LaScO₂ in R-3m by r2SCAN (remark: without LO-TO splitting) -> highest-frequency Γ mode without LO–TO splitting 608 cm-1
NbWSi₂C₄ in P3m1 by r2SCAN (remark: without LO-TO splitting) -> highest-frequency Γ mode without LO–TO splitting 818 cm-1